Simulation summary

TcCuO4 (I-4)
functional: HSE
computed minimum direct energy gap: 2.00 eV

Ca2Sr3Ba3Na2B6N12 (R-3m)
functional: HSE
computed band gap: 3.2 eV

Al4Ca7Ge6 (C2/m)
functional: r²SCAN
magnetic moment: 0.0 μ_B/atom

bismuth monoselenide (P-3m1), (0001) surface plane
functional: r²SCAN+D4
surface energy σ: 0.1 J/m²

Bi3LiO3SICl (P2_1/m)
functional: r²SCAN+rVV10
magnetic moment: 0.0 μ_B/atom

Al23Y11Ge2N36 (P1)
functional: r²SCANh
volume per atom: 12 Å³ per atom

perovskite lanthanum lutetium oxide
functional: r²SCAN
bulk modulus K: 155 GPa

diindium sulfide (P6_3/mmc)
functional: r²SCAN
E_form: -0.3 eV atom⁻¹

AlPd2Ge (P2_1), (10-2) surface plane
functional: r²SCAN
workfunction: 4.6 eV

BiSbTe (Pnma)
functional: r²SCAN+rVV10
volume per atom: 33 Å³ per atom

In3Tl2LiF12 (P2_1/c)
functional: r²SCAN+rVV10
ρ: 6.02 g/cm³
E_compound − E_competing phases: 21 meV/atom
atomisation energy per atom: 4.08 eV atom⁻¹

PaTe3 (P21/m), (001) surface
functional: r²SCAN+rVV10
surface energy σ: 0.2 J/m²

ZnBa2S3 (Pnma)
functional: r²SCAN
ρ: 4.50 g/cm³
E_compound − E_competing phases: -13 meV/atom
observed: density = 4.5 g/cm³ (orthorhombic, experimental)

KTh2Te2Se (P-3m1)
functional: r²SCAN
modulus of elasticity in shear: 20 GPa
Young's modulus E: 52 GPa

GaCo8Li7C32O32 (R3m)
functional: r²SCAN
volume per atom: 17 Å³ per atom

Sr4Ti4CN7 (P-42m), (001) surface
functional: RPBE
N adsorption energy (RPBE): 0.93 eV

ThTaN3 (Pnma), (100) surface
functional: r²SCAN
surface energy σ: 1.5 J/m²

Ta16Al7LiO48 (Fmmm)
functional: r²SCAN
ρ: 8.25 g/cm³
E_compound − E_competing phases: 43 meV/atom
atomisation energy per atom: 7.10 eV atom⁻¹

Pt2MgSr2 (Immm)
functional: r²SCAN
magnetic moment: 0.0 μ_B/atom

PtPdCo (P-3m1)
functional: r²SCAN
magnetic moment: 0.0 μ_B/atom

W6MgO12 (R-3)
functional: r²SCAN
ρ: 9.66 g/cm³
E_compound − E_competing phases: 45 meV/atom
atomisation energy per atom: 6.51 eV atom⁻¹

Pt (Fm-3m)
functional: LDA
E_form: 0.0 eV atom⁻¹

CsMoReO7 (Cmc21), (110) surface
functional: r²SCAN+U+rVV10
surface energy σ: 0.4 J/m²

YOsIr (R-3m)
functional: r²SCAN
volume per atom: 18 Å³ per atom